DFT results

Calculations on an O atom (bonded to 2 Ga and 1 Zn at 1.84 to 1.97 Å) in amorphous InGaZnO4 quenched at 3 K/ps (pristine, quenched model 5) with r²SCAN with semicore states (remark: such values missed their lab check; a learned potential made the glass) yield a ¹⁷O C_Q of -4.98 MHz.